Formula; Symmetry; Method; Lowest optical phonon at the zone centre (negative if imaginary) [cm⁻¹]
Ir2PdAl3; P4/mmm; PET-OMat-S (machine-learned potential); 76.97